Crystal & System & Method & Remark & Result \\
\hline
TiSi$_{2}$O$_{6}$ (amorphous) & one Cl2 molecule, at one cell's bottleneck, in a ring of 4 Ti, 5 Si and 9 O atoms, centred 1.96 Å from the nearest atom of the undisturbed glass, closest contact Cl to O 2.65 Å & PBE0-D3(BJ) on r2SCAN+rVV10 geometries & not checked against measurements; a learned potential made the glass; for the intact gas, which may also react with the glass & activation energy for permeation, from the gas phase to the top of the easiest path through the glass 1.89 eV; energy barrier for diffusion along the easiest path through the glass (highest point minus lowest-energy site) 2.41 eV \\
amorphous Y2Si2O7 & one H2 molecule, at one cell's bottleneck, in a ring of 3 Y, 3 Si and 6 O atoms, centred 1.97 Å from the nearest atom of the undisturbed glass, closest contact H to O 1.90 Å & rev-vdW-DF2 on r2SCAN+rVV10 geometries & not checked against measurements; a learned potential made the glass & activation energy for permeation, from the gas phase to the top of the easiest path through the glass 0.95 eV; energy barrier for diffusion along the easiest path through the glass (highest point minus lowest-energy site) 1.02 eV \\
non-crystalline SiOₓ of composition x = 1.5 (Si$_{44}$O$_{66}$ cell) & one triplet O2 molecule, at one cell's bottleneck, in a ring of 7 Si and 7 O atoms, centred 2.32 Å from the nearest atom of the undisturbed glass, closest contact O to O 2.50 Å & r2SCAN on r2SCAN+rVV10 geometries & not checked against measurements; the glass is a bond-switching model; the search can miss sites where the gas takes an electron or reacts & activation energy for permeation, from the gas phase to the top of the easiest path through the glass 0.83 eV; energy barrier for diffusion along the easiest path through the glass (highest point minus lowest-energy site) 0.92 eV \\
amorphous MgAl2O4 & one N2 molecule, at one cell's bottleneck, in a ring of 3 Al, 2 Mg and 5 O atoms, centred 1.63 Å from the nearest atom of the undisturbed glass, closest contact N to O 2.28 Å & PBE0-D3(BJ) on r2SCAN+rVV10 geometries & not checked against measurements; a learned potential made the glass; bonds of the glass change; a lower path may be missing & activation energy for permeation, from the gas phase to the top of the easiest path through the glass 4.82 eV \\